Q: What does r2SCAN+rVV10 give for an isolated NO molecule on unsupported graphene with a V_6 pore (one hexagon removed) terminated by 6 H atoms, one per edge atom (in its physisorption well)?
A: The nearest O–C distance (O in the molecule, C in the sheet) is 3.04 Å, the nearest O–H distance (O in the molecule, H in the sheet) is 2.65 Å, the r(N-O) of the molecule is 1.166 Å, the maximum atomic displacement in the sheet is 0.35 Å and the total m_spin is 1 μB.